Simulation summary

crystal, system, theory, remark, result
"a 3-atom Mo cluster on a free monolayer of MoS2, with one top S in 16 missing", lowest flat-lying form, r2SCAN+rVV10, the flat form isn't level, "shortest Mo-Mo bond length in the cluster 2.09 Å; nearest-neighbor distance to a surface S atom 2.43 Å; net Bader charge of the cluster 1.17 e; Hirshfeld-partitioned net spin moment on the supported cluster 1.7 μB; E_adh, frozen free-cluster reference (positive = bound) 6.45 eV"
a 3-atom Mo cluster on α-cristobalite SiO2(101) with 4.9 NH2 per nm², lowest heaped or upright form, r2SCAN+rVV10, "may include a change of the surface itself; the program warned about an electronic state; the surface is metastable, as it has a lower form", "shortest Mo-Mo bond length in the cluster 2.15 Å; nearest-neighbor distance to a surface N atom 2.28 Å; net Bader charge of the cluster 0.02 e; Hirshfeld-partitioned net spin moment on the supported cluster 1.8 μB; E_adh, frozen free-cluster reference (positive = bound) 2.32 eV"
monolayer WS2 with an adsorbed Mo_2 cluster, lowest flat-lying form, r2SCAN+rVV10, -, "shortest Mo-Mo bond length in the cluster 2.03 Å; nearest-neighbor distance to a surface S atom 2.59 Å; net Bader charge of the cluster 0.56 e; Hirshfeld-partitioned net spin moment on the supported cluster 0.1 μB; E_adh, frozen free-cluster reference (positive = bound) 1.23 eV"
a 2-atom Mo cluster on bare GaAs(110), "lowest form found, including any reaction with the surface", r2SCAN+rVV10, "it reacts with the surface, and a lower structure may well be missing", "shortest Mo-Mo bond length in the cluster 2.23 Å; nearest-neighbor distance to a surface As atom 2.52 Å; net Bader charge of the cluster 1.01 e; Hirshfeld-partitioned net spin moment on the supported cluster 0.0 μB; E_adh, frozen free-cluster reference (positive = bound) 4.56 eV"
Mo_6/hydroxylated α-Al2O3(0001) with 15.3 μ-OH per nm², lowest heaped or upright form, r2SCAN+rVV10, -, "shortest Mo-Mo bond length in the cluster 2.14 Å; nearest-neighbor distance to a surface O atom 2.22 Å; net Bader charge of the cluster 0.16 e; Hirshfeld-partitioned net spin moment on the supported cluster 0.0 μB; E_adh, frozen free-cluster reference (positive = bound) 3.02 eV"
a 5-atom Mo cluster on bare rutile TiO2(110), lowest flat-lying form, r2SCAN+rVV10, depends on the slab's thickness; the flat form isn't level, "shortest Mo-Mo bond length in the cluster 2.31 Å; nearest-neighbor distance to a surface O atom 1.99 Å; net Bader charge of the cluster 2.73 e; Hirshfeld-partitioned net spin moment on the supported cluster 0.0 μB; E_adh, frozen free-cluster reference (positive = bound) 10.57 eV"
5-atom Mo cluster on TiN(111) capped by 1 ML O occupying the N sites of the following layer, lowest heaped or upright form, r2SCAN+rVV10, an idealized termination, "shortest Mo-Mo bond length in the cluster 2.26 Å; nearest-neighbor distance to a surface O atom 2.03 Å; net Bader charge of the cluster 2.20 e; Hirshfeld-partitioned net spin moment on the supported cluster 1.1 μB; E_adh, frozen free-cluster reference (positive = bound) 6.49 eV"
cluster of 4 Mo atoms on W(110), lowest heaped or upright form, r2SCAN+rVV10, -, "shortest Mo-Mo bond length in the cluster 2.31 Å; nearest-neighbor distance to a surface W atom 2.52 Å; net Bader charge of the cluster 0.16 e; Hirshfeld-partitioned net spin moment on the supported cluster 0.4 μB; E_adh, frozen free-cluster reference (positive = bound) 13.85 eV"
cluster of 3 Mo atoms on Pt(111), lowest flat-lying form, r2SCAN+rVV10, the program warned about an electronic state, "shortest Mo-Mo bond length in the cluster 2.39 Å; nearest-neighbor distance to a surface Pt atom 2.56 Å; net Bader charge of the cluster 1.84 e; Hirshfeld-partitioned net spin moment on the supported cluster 0.0 μB; E_adh, frozen free-cluster reference (positive = bound) 11.35 eV"
a 4-atom Mo cluster on β-Si3N4(10-10) with 4.5 NH2 and 4.5 NH per nm², lowest flat-lying form, r2SCAN+rVV10, may include a change of the surface itself, "shortest Mo-Mo bond length in the cluster 2.24 Å; nearest-neighbor distance to a surface H atom 2.26 Å; net Bader charge of the cluster 0.18 e; Hirshfeld-partitioned net spin moment on the supported cluster 1.7 μB; E_adh, frozen free-cluster reference (positive = bound) 3.84 eV"
"a 5-atom Mo cluster on bare Si(100), with buckled dimers (p(2×2))", lowest heaped or upright form, r2SCAN+rVV10, an atom lies within the surface, "shortest Mo-Mo bond length in the cluster 2.26 Å; nearest-neighbor distance to a surface Si atom 2.41 Å; net Bader charge of the cluster 1.42 e; Hirshfeld-partitioned net spin moment on the supported cluster 0.9 μB; E_adh, frozen free-cluster reference (positive = bound) 15.07 eV"
cluster of 3 Mo atoms on Al(111), lowest flat-lying form, r2SCAN+rVV10, -, "shortest Mo-Mo bond length in the cluster 2.37 Å; nearest-neighbor distance to a surface Al atom 2.56 Å; Hirshfeld-partitioned net spin moment on the supported cluster 1.3 μB; E_adh, frozen free-cluster reference (positive = bound) 7.94 eV"
cluster of 5 Mo atoms on Ru(0001), lowest flat-lying form, r2SCAN+rVV10, -, "shortest Mo-Mo bond length in the cluster 2.37 Å; nearest-neighbor distance to a surface Ru atom 2.45 Å; net Bader charge of the cluster 1.50 e; Hirshfeld-partitioned net spin moment on the supported cluster 0.0 μB; E_adh, frozen free-cluster reference (positive = bound) 17.65 eV"
cluster of 4 Mo atoms on Ag(111), lowest flat-lying form, r2SCAN+rVV10, -, "shortest Mo-Mo bond length in the cluster 2.28 Å; nearest-neighbor distance to a surface Ag atom 2.79 Å; net Bader charge of the cluster 0.89 e; Hirshfeld-partitioned net spin moment on the supported cluster 0.2 μB; E_adh, frozen free-cluster reference (positive = bound) 6.42 eV"
cluster of 4 Mo atoms on the clean (100) surface of distorted cubic TaN, lowest heaped or upright form, DFT-PBEsol, "a soft, vacancy-free slab, unlike the real crystal", "shortest Mo-Mo bond length in the cluster 2.34 Å; nearest-neighbor distance to a surface N atom 1.99 Å; net Bader charge of the cluster 0.37 e; Hirshfeld-partitioned net spin moment on the supported cluster 0.0 μB; E_adh, frozen free-cluster reference (positive = bound) 8.81 eV"
RuO2(110)-supported Mo_4 cluster (bare support), lowest flat-lying form, DFT-PBEsol, the slab's magnetism may be an artefact; the flat form isn't level, "shortest Mo-Mo bond length in the cluster 2.36 Å; nearest-neighbor distance to a surface O atom 1.82 Å; net Bader charge of the cluster 4.08 e; Hirshfeld-partitioned net spin moment on the supported cluster 0.0 μB; E_adh, frozen free-cluster reference (positive = bound) 17.87 eV"
a 5-atom Mo cluster on bare MgO(100), lowest heaped or upright form, r2SCAN+rVV10, -, "shortest Mo-Mo bond length in the cluster 2.22 Å; nearest-neighbor distance to a surface O atom 2.06 Å; net Bader charge of the cluster -0.18 e; Hirshfeld-partitioned net spin moment on the supported cluster 1.7 μB; E_adh, frozen free-cluster reference (positive = bound) 4.25 eV"
cluster of 2 Mo atoms on Cu(111), lowest flat-lying form, r2SCAN+rVV10, -, "shortest Mo-Mo bond length in the cluster 2.04 Å; nearest-neighbor distance to a surface Cu atom 2.53 Å; net Bader charge of the cluster 0.58 e; Hirshfeld-partitioned net spin moment on the supported cluster 0.0 μB; E_adh, frozen free-cluster reference (positive = bound) 4.52 eV"
cluster of 3 Mo atoms on Co(0001), lowest flat-lying form, RPBE, -, "shortest Mo-Mo bond length in the cluster 2.40 Å; nearest-neighbor distance to a surface Co atom 2.47 Å; net Bader charge of the cluster 0.66 e; Hirshfeld-partitioned net spin moment on the supported cluster 0.3 μB; E_adh, frozen free-cluster reference (positive = bound) 7.81 eV"
TaC(100)-supported Mo_2 cluster (bare support), lowest flat-lying form, r2SCAN+rVV10, -, "shortest Mo-Mo bond length in the cluster 2.23 Å; nearest-neighbor distance to a surface C atom 1.99 Å; net Bader charge of the cluster 0.25 e; Hirshfeld-partitioned net spin moment on the supported cluster 0.2 μB; E_adh, frozen free-cluster reference (positive = bound) 5.51 eV"
monolayer WSe2 with an adsorbed Mo_2 cluster, lowest heaped or upright form, r2SCAN+rVV10, -, "shortest Mo-Mo bond length in the cluster 2.02 Å; nearest-neighbor distance to a surface Se atom 2.84 Å; net Bader charge of the cluster 0.32 e; Hirshfeld-partitioned net spin moment on the supported cluster 0.6 μB; E_adh, frozen free-cluster reference (positive = bound) 0.98 eV"
cluster of 6 Mo atoms on Rh(111), lowest heaped or upright form, DFT-PBEsol, -, "shortest Mo-Mo bond length in the cluster 2.28 Å; nearest-neighbor distance to a surface Rh atom 2.42 Å; net Bader charge of the cluster 1.96 e; Hirshfeld-partitioned net spin moment on the supported cluster 0.0 μB; E_adh, frozen free-cluster reference (positive = bound) 17.20 eV"
monolayer MoSe2 with an adsorbed Mo_5 cluster, lowest flat-lying form, r2SCAN+rVV10, the flat form isn't level, "shortest Mo-Mo bond length in the cluster 2.07 Å; nearest-neighbor distance to a surface Se atom 2.43 Å; net Bader charge of the cluster 1.33 e; Hirshfeld-partitioned net spin moment on the supported cluster 0.1 μB; E_adh, frozen free-cluster reference (positive = bound) 4.20 eV"
RuAl(110)-supported Mo_6 cluster (bare support), lowest flat-lying form, DFT-PBEsol, -, "shortest Mo-Mo bond length in the cluster 2.31 Å; nearest-neighbor distance to a surface Ru atom 2.36 Å; net Bader charge of the cluster -0.14 e; Hirshfeld-partitioned net spin moment on the supported cluster 0.0 μB; E_adh, frozen free-cluster reference (positive = bound) 20.42 eV"
supported molybdenum cluster of 6 atoms on uncovered CoSi2(111) (Si-Co-Si trilayer-terminated), lowest flat-lying form, r2SCAN+rVV10, the flat form isn't level, "shortest Mo-Mo bond length in the cluster 2.39 Å; nearest-neighbor distance to a surface Si atom 2.38 Å; net Bader charge of the cluster 1.54 e; Hirshfeld-partitioned net spin moment on the supported cluster 0.0 μB; E_adh, frozen free-cluster reference (positive = bound) 20.87 eV"
"a 2-atom Mo cluster on bare Si0.5Ge0.5(100), with buckled dimers (p(2×2))", lowest flat-lying form, r2SCAN+rVV10, an atom lies within the surface, "shortest Mo-Mo bond length in the cluster 2.23 Å; nearest-neighbor distance to a surface Si atom 2.53 Å; net Bader charge of the cluster 0.94 e; Hirshfeld-partitioned net spin moment on the supported cluster 1.0 μB; E_adh, frozen free-cluster reference (positive = bound) 6.37 eV"
cluster of 4 Mo atoms on Ti(0001), lowest flat-lying form, DFT-PBEsol, the program warned about an electronic state; the slab's magnetism may be an artefact, "shortest Mo-Mo bond length in the cluster 2.47 Å; nearest-neighbor distance to a surface Ti atom 2.44 Å; Hirshfeld-partitioned net spin moment on the supported cluster 0.0 μB; E_adh, frozen free-cluster reference (positive = bound) 14.36 eV"
molybdenum cluster (n = 4) on a bare WC(0001) substrate with an tungsten-terminated surface, lowest heaped or upright form, r2SCAN+rVV10, -, "shortest Mo-Mo bond length in the cluster 2.34 Å; nearest-neighbor distance to a surface W atom 2.61 Å; net Bader charge of the cluster 0.02 e; Hirshfeld-partitioned net spin moment on the supported cluster 1.7 μB; E_adh, frozen free-cluster reference (positive = bound) 12.98 eV"
a 5-atom Mo cluster on bare monoclinic HfO2(-111), lowest flat-lying form, r2SCAN+rVV10, -, "shortest Mo-Mo bond length in the cluster 2.14 Å; nearest-neighbor distance to a surface O atom 2.07 Å; net Bader charge of the cluster 0.81 e; Hirshfeld-partitioned net spin moment on the supported cluster 0.0 μB; E_adh, frozen free-cluster reference (positive = bound) 8.08 eV"
ZrN(100)-supported Mo_6 cluster (bare support), lowest heaped or upright form, r2SCAN+rVV10, the program warned about an electronic state, "shortest Mo-Mo bond length in the cluster 2.19 Å; nearest-neighbor distance to a surface N atom 2.08 Å; net Bader charge of the cluster -0.43 e; Hirshfeld-partitioned net spin moment on the supported cluster 0.1 μB; E_adh, frozen free-cluster reference (positive = bound) 12.37 eV"
4-atom Mo cluster on clean W2N(001) in the tetragonal β-Mo2N structure type, lowest heaped or upright form, DFT-PBEsol, "the surface is metastable, as it has a lower form", "shortest Mo-Mo bond length in the cluster 2.34 Å; nearest-neighbor distance to a surface N atom 2.09 Å; net Bader charge of the cluster 0.40 e; Hirshfeld-partitioned net spin moment on the supported cluster 0.0 μB; E_adh, frozen free-cluster reference (positive = bound) 11.79 eV"